Computed values

[HSE06 ΔSCF on r2SCAN+rVV10 geometries] amorphous Al2O3 surface at a coverage of 7.2 F atoms per nm², surface O atom (bonded to 2 Al, and to O of the adsorbate; 2.0 Å below the adsorbate-free surface's top heavy atom) beside adsorbed atomic O, adsorbed at an areal density of 0.90/nm² (remark: its lab check passed, but had no case like this; one small patch, and a learned potential made the glass; the surface is metastable, as it has a lower form; a bond of the surface opens): E_B(O 1s) (adsorbate-free surface E_vac = 0, calibrated to one experimental line) = 539.69 eV, ΔBE(O 1s) vs. the substrate peak = 1.98 eV
[r2SCAN ΔSCF on r2SCAN+rVV10 geometries] am-SiO2 with a surface concentration of 4.1 Si-CH3 moieties per nm², O atom (in a molecule with no bond to the surface; bonded to H and C; donating an H bond to O) of intact adsorbed CF3COOH, adsorbed at an areal density of 0.69/nm² (remark: its lab check passed, but had no case like this; one small patch, and a learned potential made the glass): E_B(O 1s) (adsorbate-free surface E_vac = 0, calibrated to one experimental line) = 539.24 eV, ΔBE(O 1s) vs. the substrate peak = 1.91 eV, initial-state term of ΔE_B(O 1s) relative to the substrate line = 1.45 eV, core-hole screening contribution to the O 1s BE shift relative to the substrate signal = 0.46 eV
[r2SCAN ΔSCF on r2SCAN+rVV10 geometries] bare C54-TiSi2(001), O atom (bonded to H and C, and to Ti of the surface) of intact adsorbed HCOOH, coverage 0.64 per nm² (remark: its lab check passed, but had no case like this; the thin slab distorts; the surface is metastable, as it has a lower form): O 1s binding energy (referenced to the Fermi level, calibrated to one measured line) = 533.99 eV
[r2SCAN ΔSCF on r2SCAN+rVV10 geometries] hydroxylated monoclinic HfO2(-111), with 2.3 terminal OH and 2.3 bridging OH per nm², surface O atom (bonded to H and Hf, and to Hf of the adsorbate; level with the adsorbate-free surface's top heavy atom) beside intact adsorbed Hf(NEtMe)4, coverage 0.76 per nm² (remark: its lab check passed, but had no case like this): E_B(O 1s) (adsorbate-free surface E_vac = 0, calibrated to one experimental line) = 536.86 eV, ΔBE(O 1s) vs. the substrate peak = 1.66 eV, initial-state term of ΔE_B(O 1s) relative to the substrate line = 0.77 eV, core-hole screening contribution to the O 1s BE shift relative to the substrate signal = 0.89 eV
[RPBE ΔSCF on r2SCAN+rVV10 geometries] Ir(111)-(2×2) with 0.25 ML of O in fcc sites, O atom (bonded to H and C, and to Ir of the surface; donating an H bond to O) of intact adsorbed acetylacetone (enol), adsorbed at an areal density of 0.98/nm² (remark: its lab check passed, but had no case like this; a bond of the surface opens): O 1s binding energy (referenced to the Fermi level, calibrated to one measured line) = 531.52 eV
[PBEsol ΔSCF on r2SCAN+rVV10 geometries] (2×2)-O_hcp/Ru(0001) at θ_O = 0.25, surface O atom (bonded to 2 Ru, and to Si of the adsorbate; 0.6 Å above the adsorbate-free surface's top heavy atom) beside intact adsorbed SiCl2, adsorbed at an areal density of 0.99/nm² (remark: its lab check passed, but had no case like this; a bond of the surface opens): O 1s binding energy (referenced to the Fermi level, calibrated to one measured line) = 530.15 eV
[PBEsol ΔSCF on r2SCAN+rVV10 geometries] hydroxylated (0001) slab of hexagonal La2O3 (OH coverage: 10.0 nm⁻²), surface O atom (bonded to 2 La, and to Hf of the adsorbate; 0.3 Å below the adsorbate-free surface's top heavy atom) beside the adsorbed product of the step O-H* + Hf(NMe2)4 → O-Hf(NMe2)3* + HNMe2, adsorbed at an areal density of 0.83/nm² (remark: its lab check passed, but had no case like this; one of several forms of this termination; the surface is metastable, as it has a lower form; the product may have lower forms; a little less sure, as it converged slowly): E_B(O 1s) (adsorbate-free surface E_vac = 0, calibrated to one experimental line) = 532.51 eV
[PBEsol ΔSCF on r2SCAN+rVV10 geometries] InGaZnO4 (amorphous, 6.9 surface OH per nm²), surface O atom (bonded to H and Ga, and to Hf of the adsorbate; 1.0 Å below the adsorbate-free surface's top heavy atom) beside the adsorbed product of the step O-H* + Hf(NMe2)4 → O-Hf(NMe2)3* + HNMe2, adsorbed at an areal density of 0.86/nm² (remark: its lab check passed, but had no case like this; one small patch, and a learned potential made the glass; the surface is metastable, as it has a lower form; the product may have lower forms): E_B(O 1s) (adsorbate-free surface E_vac = 0, calibrated to one experimental line) = 536.10 eV, ΔBE(O 1s) vs. the substrate peak = 1.46 eV